First-principles data

We ran DFT (PBE) on Sn3GeSi2N8 in Pm, No. 6 (+1.5% (100) biaxial strain) and found that its electron effective mass is 0.22 m_e.

When ZrGeSi2O8 in C2/m, No. 12 (+0.8% (001) biaxial strain) is calculated with DFT (PBEsol), the electron effective mass is 0.88 m_e.